According to PBEsol, Al2NP (Pmc21) has a hole effective mass (harmonic mean over directions) of 0.440 m0, a VRH shear modulus G of 63.66 GPa, a Young's modulus (Voigt–Reuss–Hill average) of 163.7 GPa, a Poisson's ratio (Voigt–Reuss–Hill average) of 0.286 and an empirical Vickers hardness estimate of 9.612 GPa.
According to LDA, a two-dimensional (2D) nanosheet of LiZnCl$_3$ (Cmc2$_1$, no. 36) (3-layer slab) has a hole effective mass (harmonic mean over directions) of 3.138 m0.
At the PBEsol level, Pb6S2TeSe3 (Cm) (remark: doubtful: the gap is so narrow that the bands may be inverted) shows a hole effective mass (harmonic mean over directions) of 0.099 m0.
According to GAM, Ba$_5$SSe$_4$ (Immm, no. 71) has a hole effective mass (harmonic mean over directions) of 0.555 m0.
According to HSE06, MgHfO$_3$ (R-3, no. 148) (remark: doubtful) has a hole effective mass (harmonic mean over directions) of 2.264 m0.
At the vdW-DF2 level, Li$_4$SSe (P4/mmm, no. 123) shows a hole effective mass (harmonic mean over directions) of 0.714 m0.
At the PBEsol level, Be$_3$Zn$_3$SiGe$_5$As$_{12}$ (C2, no. 5) shows a hole effective mass (harmonic mean over directions) of 0.146 m0 and an energy of mixing ΔE$_{mix}$ (reference states: BeZnSi$_2$As$_4$ and BeZnGe$_2$As$_4$, both in space group C2) of 0.935 meV atom⁻¹.
At the LDA level, Al2GaInS6 (R3) shows a hole effective mass (harmonic mean over directions) of 0.617 m0, a VRH shear modulus G of 44.79 GPa, a Young's modulus (Voigt–Reuss–Hill average) of 116.6 GPa, a maximum zone-centre phonon frequency ω$_{max}$ of the modelled cell of 389.2 cm^-1, an energy of mixing ΔE$_{mix}$ (reference states: InAlS$_3$ and GaAlS$_3$, both in space group R3c) of 4.701 meV atom⁻¹ and a Poisson's ratio (Voigt–Reuss–Hill average) of 0.302.
At the r2SCAN level, Sr$_2$WO$_5$ (C2, no. 5) (remark: doubtful) shows a hole effective mass (harmonic mean over directions) of 3.121 m0.
According to r2SCAN+rVV10, FrInO$_2$ (I-42d, no. 122) has a hole effective mass (harmonic mean over directions) of 2.342 m0.
According to LDA, a sheet of SnSe (P21/m) (4 layers) (remark: doubtful: the cells may differ in a second way, such as a distortion that only some of them made, so their differences needn't come from the stated change) has a hole effective mass (harmonic mean over directions) of 0.148 m0.
At the HLE17 level, CsRbPtC2 (P3m1) (remark: doubtful) shows a hole effective mass (harmonic mean over directions) of 0.646 m0.
According to rVV10, a two-dimensional (2D) nanosheet of NbSeSI$_2$ (P-1, no. 2) (1-layer-thick film) (remark: doubtful) has a hole effective mass (harmonic mean over directions) of 1.575 m0.
According to TASK, SrMgSe$_2$ (R-3m, no. 166) has a hole effective mass (harmonic mean over directions) of 0.487 m0.
At the PBEsol+D3(BJ) level, Cd$_4$ZnSe$_2$S$_3$ (P1, no. 1) shows a hole effective mass (harmonic mean over directions) of 0.263 m0.
At the LDA level, Zn$_4$As$_5$P$_3$ (P1, no. 1) shows a hole effective mass (harmonic mean over directions) of 0.723 m0.
At the r2SCAN level, ZnHfN$_2$ (I-42d, no. 122) (remark: doubtful) shows a hole effective mass (harmonic mean over directions) of 1.090 m0.
According to r2SCAN+SOC, KBaBi (P6$_3$/mmc, no. 194) (remark: doubtful: the gap is so narrow that the bands may be inverted) has a hole effective mass (harmonic mean over directions) of 0.097 m0.
According to r2SCAN, Pb$_2$SnS$_2$Te (P-3m1, no. 164) (remark: doubtful) has a hole effective mass (harmonic mean over directions) of 0.107 m0.
At the r2SCAN level, InGa$_4$P$_2$As$_3$ (I-4m2, no. 119) shows a hole effective mass (harmonic mean over directions) of 0.155 m0.
At the r2SCAN+D3(BJ) level, a two-dimensional (2D) nanosheet of GaSe$_2$ (P-1, no. 2) (1-layer-thick film) shows a hole effective mass (harmonic mean over directions) of 1.808 m0.
At the r2SCAN level, CsRb3Te2Cl8Br4 (P-4m2) shows a hole effective mass (harmonic mean over directions) of 1.358 m0 and an energy of mixing ΔE$_{mix}$ (reference states: Cs$_2$TeCl$_4$Br$_2$ and Rb$_2$TeCl$_4$Br$_2$, both in space group I4/mmm) of 0.894 meV atom⁻¹.
At the mTASK level, a two-dimensional (2D) nanosheet of CrPS$_3$Te (C2/m, no. 12) (2-layer slab) (remark: doubtful) shows a hole effective mass (harmonic mean over directions) of 1.324 m0.
At the rVV10 level, a two-dimensional (2D) nanosheet of PbO (P6$_3$mc, no. 186) (2-layer slab) (remark: doubtful) shows a hole effective mass (harmonic mean over directions) of 2.926 m0.